Formula, Symmetry, Case, Method, Remark, Result
monoclinic ZrO2, "P21/c, no. 14", "(La_Zr + Y_Zr) complex, charge -1, spin 1/2, about C1 symmetry, nucleus: Zr with 7 O at 2.04 to 2.34 Å, 4.02 Å from the atom with the most spin", DD-PBE0 on HSE06 geometries, this charge is never the stable one, quadrupole coupling eQVzz/h of ⁹¹Zr 30.1 MHz; net spin on the atom (in its Voronoi cell) 0.006 electrons
transition state of the gas-phase ligand exchange Rh(Me-amd)(CO)2 + SiH3N(CH3)2 → Rh(N(CH3)2)(CO)2 + SiH3N(C(CH3)(NCH3))(CH3), -, "singlet path, step 1 of 2; Me-amd: N,N'-dimethylacetamidinate", ωB97X-D3(BJ), -, Rh-N distance (bond that the reaction breaks) 2.07 Å; Rh-N Mayer bond order (bond that the reaction breaks) 0.63; Si-N distance (bond that the reaction breaks) 1.78 Å; Si-N Mayer bond order (bond that the reaction breaks) 0.91; Rh-N distance (bond that the reaction forms) 2.35 Å; Rh-N Mayer bond order (bond that the reaction forms) 0.19
α-cristobalite SiO2(101) with a single-silanol density of 4.9 nm⁻², -, "band of the bend of OH bonded to Hf and Si (one mode per cell) at the reacting site before the step O-Hf(OMe)3* + H2O → O-Hf(OH)(OMe)2* + MeOH (earlier: Hf(OMe)4 monomer binds at O-H and loses OMe as MeOH), 1.6 nm² per periodic cell", DFT (PBEsol), "not checked against measurements; rough, from few k-points", "infrared intensity (per cell, summed over both in-plane directions) 260 km/mol"
free-standing (111) slab of monoclinic (P21/c) ZrO2 with 6 cation layers, -, "2 Zr replaced by Gd in the middle of the film, with 1 O vacancy, per 49 Å² cell, no adsorbates", one-shot HSE06 on r2SCAN+rVV10 orbitals and geometries, not checked against measurements, solution energy (taking up bixbyite Gd2O3 and giving off monoclinic ZrO2) 0.624 eV per Gd